{"compound": "PbMo3(BO3)4", "space_group": "No. 5", "method": "r2SCAN+U", "EFG tensor eigenvalue Vzz for Pb [×10²¹ V/m²]": -13.9, "asymmetry parameter of the electric field gradient at Pb": 1}
{"compound": "SrAu2Zn", "space_group": "R-3m", "method": "r²SCAN", "formation energy from the elements [eV atom⁻¹]": -0.6}
{"compound": "Sr2MnZn3Ge4", "space_group": "No. 115", "method": "r²SCAN", "⟨q_Bader⟩(Sr) [e]": 1.39, "⟨q_Bader⟩(Mn) [e]": 0.58, "⟨q_Bader⟩(Zn) [e]": 0.04, "⟨q_Bader⟩(Ge) [e]": -0.87}
{"compound": "AgBSe2", "space_group": "No. 2", "method": "r2SCAN+rVV10", "band gap pressure coefficient [meV/GPa]": -179, "calculated volume deformation potential of the band gap aV [eV]": 2.86, "calculated volume deformation potential of the minimum direct band gap [eV]": 2.86, "hydrostatic bulk modulus [GPa]": 16.0}
{"compound": "BaMgPdGa", "space_group": "No. 160", "method": "r²SCAN", "⟨q_Bader⟩(Ba) [e]": 1.13, "⟨q_Bader⟩(Mg) [e]": 1.22, "⟨q_Bader⟩(Pd) [e]": -1.72, "⟨q_Bader⟩(Ga) [e]": -0.63}
{"compound": "KAg3HfS4", "space_group": "No. 215", "method": "HSE06", "calculated min. direct gap [eV]": 3.13, "calculated Eg (with SOC) [eV]": 2.38, "calculated Eg^dir (with SOC) [eV]": 3.06}
{"compound": "SrCu3Ag2", "space_group": "No. 191", "method": "r²SCAN", "Sr 4d partial density of states at the Fermi level per eV per Sr atom": 0.59, "Cu 3d partial density of states at the Fermi level per eV per Cu atom": 0.12, "Ag 4d partial density of states at the Fermi level per eV per Ag atom": 0.045}
{"compound": "AgPdO3", "space_group": "No. 65", "method": "r²SCAN", "ε′(633 nm)": 8.1, "imaginary dielectric function ε2(633 nm)": 11}